Calculated properties

* Au2AlGaO4 in R-3m: MACE-MPA-0+D3(BJ) (machine-learned potential) (remark: without LO-TO splitting) top zone-centre optical mode 642 cm⁻¹
* Br4Ge in I-42m, tetragonal, pressurized to 1.5 GPa: r2SCAN+D3(BJ)-ATM calculated direct gap E_g,dir 3.229 eV